Simulation summary

crystal & symmetry & system & theory & remark & result \\
\hline
ordered In₀.₂Ga₀.₈P & #119 & (100)-oriented surface, t_film = 7.8 Å & mBEEF & - & ionization potential (IP) 5.70 eV \\
GeSi₅ & #13 & (001)-oriented surface, H-capped slab of thickness 4.1 Å & sX-LDA & - & calculated bandgap 3.05 eV \\
rutile SnO2 & P42/mnm & Si substituting for O, 1 in 16 & BEEF-vdW & doubtful: it includes the strain energy of another functional's geometry & energy of substitution 5.68 eV \\
intermetallic IrPt₃ & #221 & neutral Ir_Pt center, 32-atom supercell, Ir-rich conditions & MACE-MPA-0 (machine-learned potential) & - & formation energy 0.14 eV \\
titanium zirconium molybdenum selenide (Ti₂ZrMoSe₈) & #12 & - & MS1 & - & calculated bandgap 0.00 eV \\
Ca2LaN2 & R-3m & (11-20) surface, 5.5 Å film & r2SCAN meta-GGA & - & γ_surf 1.11 J m-2 \\
rhodium iron nickel oxide (RhFeNi₂O₆) & #146 & Pb_Rh center, substitution level 1/4 & r2SCAN meta-GGA & - & net μ_spin per cell 29 μB; max. atomic spin moment m_s 3.896 μB \\
hexagonal titanium diboride & - & N_B center, substitution level 1/16 & TPSS & - & DOS near E_F (about ±0.4 eV) 0.262 states/eV per atom \\
NbPt & Pmma & (100) surface, 9.2 Å film & HSE06 hybrid DFT & doubtful: it includes the strain energy of another functional's geometry & γ_surf 2.39 J m-2 \\
InAl₄P₄As & #160 & neutral In_Al center (site 2 of 4), supercell size: 40 atoms, reference: pure elements & r2SCAN meta-GGA & - & formation energy 0.77 eV \\
intermetallic Hf₅MnRh₄ & #123 & (110)-oriented surface, t_film = 9.0 Å & DFT (PBEsol) & - & mean NN distance 2.666 Å; slab thickness between the outermost nuclei 6.973 Å; shortest interatomic distance 2.557 Å \\
MAX-phase Ti₂GaC & - & (10-10)-oriented surface, t_film = 13.2 Å & DFT-LDA & - & electron work function 3.75 eV \\